Computed values

r²SCAN gives the Si-terminated fluorite CoSi2(111) / 7 atomic planes of N-terminated rock-salt TaN(111) / Si-terminated fluorite CoSi2(111) junction (listed from the bottom up, matched at 9:13:9 surface cells, strained by up to 0.4%, each crystal's close-packed rows turned from the last one's by 14° then 14°, the two leads aligned) (remark: an idealized interface; a layer is distorted or partly rebuilt) an interlayer spacing (between the lower CoSi2 and the TaN) of 2.61 Å, a shortest Si-N distance (between the lower CoSi2 and the TaN) of 2.01 Å, a shortest Si-Ta distance (between the lower CoSi2 and the TaN) of 2.50 Å and a shortest Co-N distance (between the lower CoSi2 and the TaN) of 3.35 Å.